Simulation summary

compound  system  theory  remark  carbon 1s binding-energy shift relative to gas-phase (CH3)2CHOH C bonded to 3 H and C, averaged over 2 such atoms [eV]
pristine (1̄11) facet of m-HfO₂  C atom (bonded to 3 H and C; one of 2 alike) of intact adsorbed iPrOH, surface coverage 0.76 nm⁻²  HSE06 ΔSCF on r2SCAN+rVV10 geometries  not checked against measurements  -0.27